formula	symmetry	case	functional	remark	surface energy [J/m2]
ZrLi	#129	(1 0 0) surface, 9.0 Å slab	r2SCAN	doubtful: it includes the strain energy of another functional's geometry	1.20
ferroelectric LiNbO₃	#161	(112̄0) surface, 10.1 Å slab	PET-OMAD-S (machine-learned potential)	-	1.11